Computed values

formula & space group & system & method & on-site force constant (stiffest axis, with all other atoms held) [eV/Å²] & on-site force constant (middle axis, with all other atoms held) [eV/Å²] & on-site force constant (softest axis, with all other atoms held) [eV/Å²] \\
\hline
zinc-blende InP & No. 216 & N at the P position, charge 0, Td symmetry, atom: the defect's N, with 4 In as neighbours & r2SCAN & 9.31 & 9.31 & 9.29 \\